Simulation summary

Within DFT-PBEsol, RuCuGa in #107 is found to have a formation energy of 0.01 eV/atom. LaGa₂ in #191 was studied in DFT-PBEsol (remark: doubtful), where its lowest optical phonon at the zone centre (negative if imaginary) equals 61.49 cm⁻¹. SiTi in #225 (biaxial ε∥ = -1.5%, (001) plane) was studied in DFT (LDA) (remark: without LO-TO splitting), where its highest zone-center phonon equals 447 cm-1. Within DFT-r2SCAN, LiCd₃ in #225 (under 3 GPa pressure) is found to have a calculated band gap of 0.00 eV. Within PBE+U, Bi₂MnFeO₆ in #14 is found to have a magnetic moment of 0.10 μB/atom. Cu₂InAlS₄ in #82 was studied in PBE+D3, where its calculated band gap equals 0.65 eV. InTe in P-6m2 (+1.5% biaxial strain in the (0001) plane, other dimensions held) was studied in PBE+D4 (remark: without LO-TO splitting), where its highest zone-center phonon equals 196 cm-1. Within DFT-PBEsol, ordered CdS₀.₈₇₅Se₀.₁₂₅ in #156 is found to have a formation energy of -0.63 eV/atom. Within SevenNet-l3i5 (machine-learned potential), ordered Nb₀.₅Ta₀.₅Si₂ in #38 is found to have a shear modulus (Hill average) of 50.85 GPa and a Young's modulus (Hill average) of 138.9 GPa. RhCoAl₂ in #123 (under uniaxial strain of +1.5% in the [100] direction) was studied in MACE-MPA-0 (machine-learned potential), where its energy relative to the unstrained cell equals 2.498 meV/atom and its uniaxial stress, positive in tension equals 4.196 GPa. Within DFT-HSE06, scheelite-type KTcO₄ (under 3 GPa pressure) is found to have a calculated smallest direct gap of 4.631 eV. ordered Cd₀.₅Zn₀.₅Te in #156 (under 6 GPa pressure) was studied in bond-order (force field), where its lowest optical phonon at the zone centre (negative if imaginary) equals 61.52 cm⁻¹.